Simulation summary

According to DFT-HSE06, neutral Zr_i in triclinic ScZr4N (space group P-1) (supercell size: 36 atoms, reference: pure elements) (remark: doubtful: it includes the strain energy of another functional's geometry) has a defect formation enthalpy ΔHf of 3.00 eV.
At the DFT-PBEsol level, tetragonal Ti2RhPtCuAgAl2 (space group I-4) shows a formation energy from the elements of -0.61 eV per atom.
At the DFT (LDA) level, the (010) surface of TiSnSb (space group Fddd) (12.1 Å film) shows a WF of 4.25 eV.
According to DFT-r2SCAN, neutral Ga_Sb in tetragonal In2GaAsSb2 (space group I-4m2) (supercell size: 30 atoms, reference: pure elements) has a defect formation enthalpy ΔHf of 1.38 eV.